{"compound": "BaS2O7", "space_group": "#2", "method": "DFT-r2SCAN", "static dielectric constant κ": 6}
{"compound": "hcp Ag", "space_group": "#194", "method": "DFT-r2SCAN", "square root of the per-axis mean-square displacement (MSD) of Ag at 298 K [Å]": 0.099}
{"compound": "CaFeGaO4", "space_group": "#63", "system": "temp. 600 K", "method": "r2SCAN+U", "lattice contribution to the thermal conductivity [W/m·K]": 8.1, "isotopically pure lattice thermal conductivity [W/m·K]": 8.2, "lattice thermal conductivity κ_L for 100 nm grains [W/m·K]": 6.7, "lattice thermal diffusivity (D_lat) [mm²/s]": 2.7, "constant-volume volumetric heat capacity ρc_v [MJ/(m³ K)]": 2.97, "heat-capacity-weighted relative anharmonic linewidth (% of phonon frequency)": 3.0}
{"compound": "ordered Bi2Te2.5S0.5", "space_group": "#8", "method": "r2SCAN+rVV10 and r2SCAN", "Fröhlich coupling constant α for electrons": 0.414, "binding energy of the electron polaron [meV]": 6.3, "electron-polaron mass m_pol [m₀]": 0.19, "Fröhlich α (holes)": 0.415, "stabilisation energy of the hole polaron [meV]": 6.4, "hole-polaron mass m_pol [m₀]": 0.20}
{"compound": "SrCaMgP2", "space_group": "Cmc21", "method": "r2SCAN and r2SCAN+rVV10", "ion-clamped dielectric constant": 7.09, "ε_ion": 7.48, "real part of the refractive index": 2.66, "birefringence Δn": 0.021, "reflectance in the transparent region below the gap": 0.206, "α_e [Å³ per formula unit]": 19.7}
{"compound": "Ca7H12Cl2", "space_group": "#174", "system": "temp. 300 K", "method": "DFT-r2SCAN", "lattice thermal conductivity along the a axis [W/m·K]": 5.9, "lattice thermal conductivity κ_l in the b direction [W/m·K]": 5.9, "lattice thermal conductivity along the c axis [W/m·K]": 10}
{"compound": "CuAl2-type Ta2Ni", "space_group": "#140", "system": "temp. 600 K", "method": "DFT-r2SCAN", "remark": "metallic, and in good metals electrons carry most of the heat; by r2SCAN, their part is 18 W/(m K) at 300 K; the lattice part leaves out scattering by electrons, so may be too high", "lattice contribution to the thermal conductivity [W/m·K]": 9.3, "isotopically pure lattice thermal conductivity [W/m·K]": 9.5, "lattice thermal conductivity κ_L for 100 nm grains [W/m·K]": 6.4, "lattice thermal diffusivity (D_lat) [mm²/s]": 3.5, "constant-volume volumetric heat capacity ρc_v [MJ/(m³ K)]": 2.64, "heat-capacity-weighted relative anharmonic linewidth (% of phonon frequency)": 0.89}
{"compound": "HgBeS2", "space_group": "#8", "method": "DFT-r2SCAN", "highest electromechanical coupling k² in the thickness-shear mode [%]": 3.5, "highest transverse thin-film piezoelectric coefficient e_31,f [C/m2]": 0.57, "maximum harvesting FOM (e_31,f)²/(ε_0ε_r) [GPa]": 2.8}